Crystal; Space group; Theory; Smallest vertical gap relative to the band gap E_g, both from DD-r2SCANH [eV]
Ca2AlSbO6; P21/c; DD-r²SCANH with spin-orbit coupling; 0.10
CaMg2Te3; P63/mmc; DD-r²SCANH with spin-orbit coupling; 0.57
I-WCu2S4; I-42m; DD-r²SCANH with spin-orbit coupling; 0.35
ZnSi3C2N2; P-4m2; DD-r²SCANH with spin-orbit coupling; 0.13